Crystal & Space group & Method & F_vib(50 K) [meV atom⁻¹] & F_vib(100 K) [meV atom⁻¹] & F_vib(200 K) [meV atom⁻¹] & F_vib(298 K) [meV atom⁻¹] & F_vib(600 K) [meV atom⁻¹] & F_vib(1000 K) [meV atom⁻¹] \\
\hline
indium gallium sulfide (InGaS3) & Cmc2_1, no. 36 & r²SCAN+rVV10 & 39 & 35 & 19 & -7 & -129 & -349 \\